Simulation summary

| compound | functional | remark | result |
|---|---|---|---|
| reaction cyclo[CH(SiCl)CHCHCHCH]* → cyclo[CH(Si)CHCHCHCH]* + Cl* on Si-terminated C49-TiSi2(021) (axes a < c < b) | harmonic transition-state theory on r2SCAN+rVV10//rev-vdW-DF2 | the same calculation in rev-vdW-DF2 missed its lab check on barriers | lg(k_fwd/s⁻¹) at 200 °C 5.0; lg(k_fwd/s⁻¹) at 300 °C 6.3; lg(k_fwd/s⁻¹) at 400 °C 7.2; log10(k_rev/s⁻¹) at 300 °C, per site at unit coverages 2.6 |
| reaction Ru(C6H6)* + O* → Ru* + cyclo[CH(O)CHCHCHCHCH]* on Ru(0001) | harmonic transition-state theory on rev-vdW-DF2 | this method missed its lab check on barriers; the saddle is only one stage's, and another may be higher; the barrier may be too low, as DFT didn't follow the whole path; DFT didn't follow the whole path | log10 of the forward rate constant in site⁻¹ s⁻¹ at 200 °C and unit coverages -12.3; log10 of the forward rate constant in site⁻¹ s⁻¹ at 300 °C and unit coverages -8.2; log10 of the forward rate constant in site⁻¹ s⁻¹ at 400 °C and unit coverages -5.4; log10(k_rev/s⁻¹) at 300 °C, per site at unit coverages 1.2 |